DFT results

compound, space group, case, method, result
W2Se3Te, -, "nanosheet, +1.5% uniaxial strain in its plane, at right angles to a shortest lattice vector", Stillinger-Weber (force field), energy relative to the unstrained structure 2.554 meV per atom; 2D uniaxial stress σ (positive in tension) 1.671 N/m
hexagonal Mo3WS8, P-6m2, -0.8% biaxial strain in the (0001) plane, rVV10, energy relative to the unstrained structure 1.971 meV per atom; mean in-plane stress σ∥ (positive = tensile) -2.145 GPa